Calculations on the Ga–N complex (Ga_Al–N_O) in corundum (Al2O3) (charge +2, spin 1/2, about C1 symmetry, nucleus: O with 1 N at 1.44 Å and 3 Al at 1.87 to 2.15 Å, 1.44 Å from the atom with the most spin) with HSE06 yield a principal ¹⁷O hyperfine value (smallest in size) of 5.05 MHz, a principal ¹⁷O hyperfine value (middle in size) of 9.77 MHz, a principal ¹⁷O hyperfine value (largest in size) of -36.0 MHz and a core-polarization part of the isotropic ¹⁷O hyperfine coupling of 8.36 MHz.